Calculated properties

- gallium aluminum phosphide (Ga$_4$Al$_3$P$_7$) (R3, rhombohedral), P-site O (site 3 of 3), 1 in every 21 substituted: rev-vdW-DF2 (remark: doubtful) total magnetic moment per cell 0.002 μ_B, maximum local spin moment 0.000 μ_B
- Ga$_3$In$_2$P$_4$As (Cm, monoclinic): MS-PBEl average electron effective mass 0.08 m_e
- Ga$_2$Si$_2$O$_7$ (C2/m, monoclinic), (110) slab, slab thickness = 9.7 Å: r2SCAN+D4 CBM depth below vacuum 4.39 eV
- niobium chromium telluride (NbCrTe$_5$) (P2$_1$/m, monoclinic), (100) slab, slab thickness = 8.8 Å: HSE06 hybrid DFT work function 4.98 eV